1. B1 CaO with 1 substitutional Zn on the Ca sublattice per 16-formula-unit supercell, space group I4mm, zero stress, pseudocubic axes with a ≤ b ≤ c: r2SCAN+rVV10 (remark: not checked against measurements; functionals give different space groups; includes local shifts around the defects) polar displacement parallel to a averaged over calcium sites 0.000 Å, mean Ca polar displacement ⟨ub⟩ 0.000 Å, site-averaged Ca polar displacement δc 0.001 Å, ionic polarisation (point-charge model, formal valences) 0.3 μC/cm2